Simulation summary

## anion-substituted WZ Al0.75Sc0.25N ([P] = 8.33% of anions), σ = 0, single SQS configuration, Al36Sc12P4N44
PBEsol results
remark: not checked against measurements
cell parameter a: 3.295 Å
c: 5.027 Å

## polar orthorhombic (Pca21) HfO2 with Zn on 9.38% of the cation sites and compensating vacancies on 4.69% of the O sites, σ = 0, single SQS configuration, Hf29Zn3O61
r2SCAN+rVV10 results
remark: not checked against measurements
cell parameter a: 5.187 Å
lattice constant b: 5.017 Å
c: 5.050 Å

## zinc blende GaN with B on 6.25% of the cation sites, stress-free, one quasi-random Ga45B3N48 cell
LDA results
remark: not checked against measurements
cell parameter a: 4.402 Å

## Cd3Sc in P6_3/mmc, hexagonal
r2SCAN results
unit-cell edge length a: 6.338 Å
lattice constant c: 4.852 Å
expt.: a = 6.33 Å (Ni3Sn type)